With rev-vdW-DF2, we obtain for the reaction Ru(C6H6)(tmm)(g) + 11/2 O2(g) → Ru(s) + C6H6(g) + 4 CO2(g) + 3 H2O(g) (tmm: trimethylenemethane) (remark: this method missed its lab check, putting depositions too far uphill) an electronic reaction energy ΔEr of -24.64 eV, a Gibbs free energy of reaction at 200 °C and 1 bar partial pressure of each gas of -25.40 eV, a Gibbs free energy of reaction at 300 °C and 1 bar partial pressure of each gas of -25.59 eV and a Gibbs free energy of reaction at 400 °C and 1 bar partial pressure of each gas of -25.78 eV.
Calculations on the reaction 1/2 [RhCl(PF3)2]2(g) + 1/2 SiH4(g) → Rh(s) + 2 PF3(g) + 1/2 SiCl2(g) + H2(g) with optB88-vdW//rev-vdW-DF2 (remark: this method missed its lab check, putting depositions too far uphill) yield an electronic reaction energy ΔEr of 1.00 eV, a Gibbs free energy of reaction at 200 °C and 1 bar partial pressure of each gas of -1.01 eV, a Gibbs free energy of reaction at 300 °C and 1 bar partial pressure of each gas of -1.39 eV and a Gibbs free energy of reaction at 400 °C and 1 bar partial pressure of each gas of -1.76 eV.
Calculations on MoO2I2 (g) + 3 H2 (g) = Mo (s) + 2 H2O (g) + 2 HI (g) with r2SCAN+rVV10//rev-vdW-DF2 (remark: this method missed its lab check, putting depositions too far uphill) yield an electronic reaction energy ΔEr of 0.41 eV, a Gibbs free energy of reaction at 200 °C and 1 bar partial pressure of each gas of 0.57 eV, a Gibbs free energy of reaction at 300 °C and 1 bar partial pressure of each gas of 0.54 eV and a Gibbs free energy of reaction at 400 °C and 1 bar partial pressure of each gas of 0.51 eV.